orthorhombic HfO2 (#29), Ti_Hf-Y_Hf complex, charge 0, spin 1/2, about C1 symmetry, nucleus: Hf with 7 O at 2.03 to 2.25 Å, 2.25 Å from the atom with the most spin by HSE06 hybrid DFT (remark: hardly checked against measurements for such a metal; a lower, rearranged state exists; the electron may be partly the host's own; the isotropic part lacks core polarization) => principal component of A(¹⁷⁷Hf) with the smallest absolute value -9.50 MHz, ¹⁷⁷Hf principal hyperfine coupling constant (middle by magnitude) -10.0 MHz, ¹⁷⁷Hf A-tensor eigenvalue of largest magnitude -10.4 MHz